Calculated properties

According to HSE06 hybrid DFT, Pu4Bi3Sb (Pm-3m, #221) has a magnetic moment of 2.53 μ_B/atom.
At the HSE06 hybrid DFT level, the (110) NbRu2Fe surface (P4/mmm, #123) (4.4 Å thick film) shows a density of states N(E) averaged over approximately E_F ± 0.2 eV of 0.633 states/eV per atom, a spin polarization around the Fermi energy of 1.75 % and a largest local magnetic moment (spin contribution) of 3.584 Bohr magnetons.
At the optPBE-vdW level, Sr2Cd11C13N26 (P-1, #2) (near pair) shows a calculated largest E_g near the Fermi energy of 2.448 eV and a calculated E_LUMO − E_HOMO of 2.448 eV.
At the r2SCAN meta-GGA level, a neutral Ni vacancy in Fe4CoPd2Ni (P4/mmm) (32-atom cell) shows a density of states N(E) averaged over approximately E_F ± 0.4 eV of 0.732 states/eV per atom, a spin polarization around the Fermi energy of -65.80 %, a total spin magnetic moment of the cell of 60.55 Bohr magnetons and a largest local magnetic moment (spin contribution) of 3.167 Bohr magnetons.
According to r2SCAN meta-GGA, YPdBC (P4/nmm) has an atomic volume of 13.6 Å³/atom.
According to r2SCAN meta-GGA, neutral V_Se (site 1 of 3) in Pb6Se5Te (C2/m, #12) (supercell size: 36 atoms, reference: pure elements) has a formation energy of 2.64 eV.
At the MACE-MPA-0 (machine-learned potential) level, Mn2CoRh5Al8 (I4/mmm, #139) shows a v_t (polycrystal) of 3.623 km/s and an elastic-constant Debye temperature T_D of 506.6 K.
At the rSCAN level, neutral H_i in NaAcFeH6 (P3m1, #156) (supercell size: 27 atoms, reference: pure elements) (remark: doubtful: it includes the strain energy of another functional's geometry) shows a formation energy of 0.91 eV.
According to r2SCAN+D3(BJ), P substituting for Se (site 2 of 2) in NbSe2 (P63/mmc) (1 in 32) (remark: doubtful: the cells may differ in a second way, such as a distortion that only some of them made, so their differences needn't come from the stated change) has a density of states N(E) averaged over approximately E_F ± 0.4 eV of 0.581 states/eV per atom.
According to HSE06 hybrid DFT, Ti substituting for Hf in Hf2Ta3Nb3C8 (C2/m) (1 in 4) has a ΔE_sub of 0.01 eV.
At the HSE06 hybrid DFT level, neutral C_i in Fe2CoNi3 (Cmmm, #65) (supercell size: 36 atoms, reference: pure elements) (remark: doubtful: it includes the strain energy of another functional's geometry) shows a formation energy of 2.20 eV.
According to DFT-LDA, neutral V_Te (site 1 of 5) in ordered Sb2Se0.5Te2.5 (Cm, #8) (supercell size: 30 atoms, reference: pure elements) (remark: doubtful: it includes the strain energy of another functional's geometry) has a formation energy of 1.58 eV.
According to SevenNet-l3i5 (machine-learned potential), Br_B in hexagonal TiB2 (site fraction 1/16) has a ΔE_sub of 5.98 eV.
According to r2SCAN meta-GGA, Ba substituting for Cs in CsK2CoO2 (I4/mmm) (1 in 5) (remark: doubtful: the moment doesn't fit the electron count, so bands are partly filled on this k-mesh) has a total spin magnetic moment of the cell of 9.889 Bohr magnetons and a largest local magnetic moment (spin contribution) of 1.771 Bohr magnetons.
At the DFT (PBEsol) level, VMn2Al5 (I4/mmm, #139) shows a lattice parameter a of 3.815 Å and a lattice parameter c of 14.95 Å.
At the PET-MAD-S 1.6+D3(BJ) (machine-learned potential) level, ordered Zn0.75Cd0.25SnAs1.5Sb0.5 (P1, #1) shows an atomic volume of 27.0 Å³/atom.
At the r2SCAN meta-GGA level, Al_Rh in Mn3RhN (P-4m2, #115) (site fraction 1/8) shows a density of states N(E) averaged over approximately E_F ± 0.4 eV of 0.449 states/eV per atom, a spin polarization around the Fermi energy of -0.09 %, a total spin magnetic moment of the cell of 0.751 Bohr magnetons and a largest local magnetic moment (spin contribution) of 3.352 Bohr magnetons.
According to DFT (PBEsol), Zr2TaWSi2 (Pmn21) has an atomic volume of 17.0 Å³/atom.
According to MACE-MPA-0+D3(BJ) (machine-learned potential), IrPS3Se (C2/m, #12) has a bulk modulus K of 41 GPa.
At the r2SCAN+D3(BJ) level, an ultrathin sheet of Sn2GeSe6 (C2/m, #12) (1 monolayer) shows an E_f of -0.26 eV per atom.
At the HSE06 hybrid DFT level, Au6Cu5 (Immm, #71) shows a calculated band gap E_g of 0.00 eV.
At the DFT (PBEsol) level, Ta_Sc (14-fold site) in Mg5Sc3 (Cmmm, #65) (site fraction 1/12) shows a ΔE_sub of 1.67 eV.
According to r2SCAN meta-GGA, Ti5Co (P6_3/mmc, #194) has a lattice parameter a of 5.502 Å and a lattice parameter c of 7.284 Å.
At the BLYP level, VCrFeSi (F-43m) shows a density of states N(E) averaged over approximately E_F ± 0.2 eV of 0.762 states/eV per atom, a Fermi-surface average of v_F of 1.971 10⁵ m/s, a spin polarization around the Fermi energy of -60.89 % and a largest local magnetic moment (spin contribution) of 0.741 Bohr magnetons.
According to r2SCAN+D3(BJ), Cl_Se (site 2 of 3) in Cd7Se6Te (I-4m2, #119) (site fraction 1/12) has a calculated largest E_g near the Fermi energy of 0.652 eV and a calculated E_LUMO − E_HOMO of 0.000 eV.
According to r2SCAN meta-GGA, ordered Sn0.3Ge0.6Si0.1 (Cm, #8) has a lattice parameter a of 13.85 Å, a unit-cell parameter b of 4.190 Å and a lattice parameter c of 10.27 Å.
According to HSE06 hybrid DFT, neutral V_In in Sr5InGe2 (Fmmm, #69) (simulation box of 32 atoms) has a density of states N(E) averaged over approximately E_F ± 0.4 eV of 0.490 states/eV per atom.
At the DFT (PBEsol) level, the (11-20) surface of RbDyO2 (R-3m) (3.5 Å film) shows a γ_surf of 0.72 J/m².
At the DFT (PBEsol) level, neutral V_Rh in TiRhCu4 (F-43m, #216) (simulation box of 24 atoms) shows a density of states N(E) averaged over approximately E_F ± 0.4 eV of 0.618 states/eV per atom.
According to r2SCAN meta-GGA, a (001) film of ScAlN2 (about 8 Å thick ({100} on the underlying cubic axes), with Ga for the outermost Sc) has a calculated band gap E_g of 1.01 eV.
At the HSEsol level, the (10-11) Au2AgZn4 surface (R-3m, #166) (11.1 Å thick film) shows a work function Φ of 4.08 eV.
According to HISS, the (110) BaCuBi surface (I4_1md, #109) (5.0 Å thick film) has a VBM depth below vacuum of 3.85 eV.